Q: What does r²SCAN+U give for Cu2HgO4 (I4_1/a, tetragonal)?
A: The κL along a at 300 K (BTE, r2SCAN+U) is 4.79 W/(m·K), the r2SCAN+U phonon thermal conductivity in the b direction at 300 K from the Boltzmann transport equation is 4.79 W/(m·K), the r²SCAN+U Boltzmann transport lattice thermal conductivity κ_lat along [001] at 300 K is 6.62 W/(m·K), the maximum directional κL at 300 K from the r2SCAN+U phonon Boltzmann transport equation is 6.62 W/(m·K), the Λ50 (r2SCAN+U phonon BTE, 300 K) is 41.2 nm and the directionally averaged isotopically pure lattice thermal conductivity κ_lat at 300 K from the Boltzmann transport equation with r²SCAN+U is 5.43 W/(m·K).

Q: What does r²SCAN give for Cu5Ag2 (I4/mmm, tetragonal)?
A: The density is 9.63 g/cm^3, the E_hull (compound itself excluded from the hull) is 59 meV atom⁻¹, the cohesive energy is 3.54 eV per atom and the density of states at the Fermi energy is 0.28 per eV per atom.

Task: estimate the r²SCAN+rVV10 result for La2N2S (C2/c, monoclinic).
Answer: κph,a (300 K, r2SCAN BTE) 3.90 W/(m·K), phonon thermal conductivity along b at 300 K from r²SCAN Boltzmann transport calculations 4.18 W/(m·K), c-axis lattice thermal conductivity at 300 K from the Boltzmann transport equation with r2SCAN 4.32 W/(m·K), phonon MFP at 50% of cumulative κL at 300 K from the Boltzmann transport equation with r2SCAN 36.0 nm, isotopically pure average lattice thermal conductivity at 300 K (r2SCAN, BTE) 4.20 W/(m·K) and four-phonon contribution to the total scattering rate of heat-carrying phonons at 300 K (BTE, r2SCAN) 4.8 %

Q: What does r²SCAN give for tetragonal yttrium digermanate?
A: The computed Kane energy at the minimum direct band gap is 1.53 eV.

Task: estimate the r²SCAN+U result for Li4V7O12 (C2/m, monoclinic).
Answer: minimum optical vibrational frequency 118 1/cm

Task: estimate the Meep, on r²SCAN+rVV10 result for CaPd6Sn4 (R-3m, rhombohedral).
Answer: wire-grid PER at 365 nm 20.5 dB and transmittance of the wire-grid polariser at a wavelength of 365 nm 64 %

Task: estimate the r²SCAN result for Li(C2H3N)(BF4) (P21/c).
Answer: magnetic moment per atom 0.00 μ_B/atom

Q: What does r²SCAN give for Sc3SiTe2 (R-3m, rhombohedral)?
A: The formation energy per atom is -1.19 eV per atom.